Task: estimate the r²SCAN result for the ruthenium (10-15) grain boundary co-doped with oxygen (interstitial site 3), carbon (loose substitutional site) and sulfur (tight substitutional site).
Answer: segregation energy per defect -1.34 eV, boundary energy -0.0214 J/m², excess volume 0.966 Å and specific resistance 0.9123 fΩ m²